Computed values

At the r2SCAN+rVV10 level, InB2N3 (P63/mcm) shows an electron effective mass of 0.81 m_e.

At the PET-OMat-S (machine-learned potential) level, Ga4Y3N7 (No. 12) shows a formation energy of -0.7 eV/atom.